formula	space group	system	functional	remark	electron affinity (EA) [eV]	observed
indium gallium arsenide (InGa₂As₃)	C222₁, No. 20	(110) face, 16.5 Å slab	DFT-PBEsol	-	3.90	-
rubidium sodium tantalum selenide (RbNa₂TaSe₄)	I4̄2m, No. 121	(100) face, 15.1 Å slab	DFT-r2SCAN	-	3.77	-
BaBiCdPSr	Cmc2₁, No. 36	(100) face, 6.9 Å slab	BEEF-vdW	-	3.54	-
lutetium hafnium oxide (Lu₄Hf₃O₁₂)	P1̄, No. 2	(110) face, 7.8 Å slab	DFT-HSE06	-	1.84	-
Al2Se3	P3m1	sheet, 2 layers	DFT (LDA)	doubtful: the smearing may have much effect on the result	6.57	-
ClCs₅F₄	C2/m, No. 12	(100) face, 12.5 Å slab	DFT-HSE06	-	0.53	-
lithium platinum bromide (Li₂PtBr₆)	P3̄1m, No. 162	2D slab, 2-layer-thick film	r2SCAN+D3(BJ)	-	5.22	-
CdHg₄STe₄	Imm2, No. 44	(010) face, 11.3 Å slab	TASK	-	3.83	-
tungsten(IV) selenide	-	2D slab	DFT-r2SCAN	-	3.68	-
CdHfF6	Fm-3m	(001) surface, 8.4 Å film	DFT-r2SCAN	-	4.14	-
Mo₂S₂SeTe	C2/m, No. 12	2D slab, number of layers: 1	rVV10	doubtful	3.82	-
CdSSeZn	Pmn2₁, No. 31	(100) face, 6.1 Å slab	r2SCAN+D4	-	3.66	-
SnSe2	R-3m	sheet, 3 layers	rVV10	-	5.91	SnSe2 (P-3m1): electron affinity = 5.18 eV (n-type)
Hf₄S₈Te₂Zr	C2/m, No. 12	2D slab, number of layers: 1	DFT-r2SCAN	-	4.99	-
Cd₃STe₂	P3m1, No. 156	(112̄0) face, 11.1 Å slab	MGGAC	-	3.83	-
ZrPtSe4	C2/m	sheet, 2 layers	rVV10	-	4.97	-
Zn5Se3Te2	R3m	(11-20) surface, 8.2 Å film	vdW-DF	-	3.43	-
As₄Ga₂In₃Sb	Cm, No. 8	(010) face, 6.4 Å slab	DFT-PBEsol	-	4.64	-
chromium(III) iodide	-	2D slab	TPSS	-	4.52	-
strontium zinc fluoride (SrZn₂F₆)	C2/m, No. 12	(010) face, 4.0 Å slab	DFT-r2SCAN	-	2.73	-
barium bismuth sulfide (Ba₄Bi₂S)	C2/m, No. 12	(001) face, 8.4 Å slab	DFT-r2SCAN	-	2.16	-
Cs2RbGaF6	Fm-3m	(110) surface, 9.7 Å film	DFT-PBEsol	-	1.83	-
gallium aluminum selenide (GaAlSe₃)	C2/m, No. 12	2D slab, number of layers: 1	r2SCAN+D3(BJ)	-	4.32	-
FLuO₃Se	P2₁/m, No. 11	(010) face, 6.9 Å slab	DFT-HSE06	-	1.73	-
magnesium zinc telluride (MgZn₂Te₃)	C222₁, No. 20	(110) face, 11.8 Å slab	DFT-HSE06	-	3.33	-
CdZn4Se2Te3	Cm	(010) surface, 4.2 Å film	DFT-HSE06	-	2.98	-
K2NaCrH6	Fm-3m	(110) surface, 5.7 Å film	DFT-r2SCAN	-	1.59	-
ordered Rb₀.₅Li₀.₅Br	Immm, No. 71	(001) face, 7.7 Å slab	DFT-HSE06	-	2.00	-
Hg4ZnSe2Te3	Imm2	(100) surface, 8.9 Å film	vdW-DF3-opt1	-	4.69	-
sodium chromium oxide (Na₃CrO₄)	I4̄2m, No. 121	(100) face, 7.5 Å slab	DFT-r2SCAN	-	3.50	-
FePSe	P2₁/c, No. 14	(001) face, 10.6 Å slab	DFT (LDA)	-	5.30	-
FSe₂SrY	P4/nmm, No. 129	(101) face, 7.8 Å slab	DFT-PBEsol	-	2.80	-